DFT results

When a surface Co atom (bonded to 9 Co, and to W of the adsorbate; level with the adsorbate-free surface's top heavy atom; one of 2 alike) beside the adsorbed product of the step W(CO)5* → W(CO)4* + CO* (earlier: W(CO)6 dissociates at its bond to CO) on bare Co(0001) (coverage 1.19 per nm²) is calculated with PBEsol ΔSCF on r2SCAN+rVV10 geometries (remark: its lab check passed, but had no case like this; its calibration, in a metal, may not carry over; the product may have lower forms; about the mean of a spin-split line), the Co 2p3/2 BE (vs. EF, one-point calibration to experiment) is 778.29 eV.

We ran PBEsol ΔSCF on r2SCAN+rVV10 geometries on a surface Co atom (bonded to 7 Si, and to Cl of the adsorbate; 0.5 Å below the adsorbate-free surface's top heavy atom; one of 2 alike) beside intact adsorbed MoCl5 on clean Si-Co-Si trilayer-terminated CoSi₂(111) (surface concentration Γ = 0.91 nm⁻²) (remark: its lab check passed, but had no case like this; its calibration, in a metal, may not carry over; at best metastable, as a reacted form is lower) and found that its Co 2p3/2 BE (vs. EF, one-point calibration to experiment) is 778.33 eV.

When a Co atom (in C11H10Co2O5; bonded to 4 C, and to 2 Pt of the surface) of the adsorbed product of the step CCTBA → CO* + C11H10Co2O5* (CCTBA dissociates at its Co-C bond) on bare (111)-oriented platinum surface (surface concentration Γ = 0.94 nm⁻²) is calculated with r2SCAN ΔSCF on r2SCAN+rVV10 geometries (remark: its lab check passed, but had no case like this; the program warned about the relaxation's electronic state; its calibration, in a metal, may not carry over; the product may have lower forms; less sure for a transition metal in a compound), the Co 2p3/2 BE (vs. EF, one-point calibration to experiment) is 778.89 eV.